DFT results

When Nb6MnRh (Pm-3, cubic) is calculated with DFT (r2SCAN), the width of the magnon spectrum is 101 meV.
We ran DFT (r2SCAN) on CuNiCoSe4 (Imma, orthorhombic) and found that its width of the magnon spectrum is 318 meV.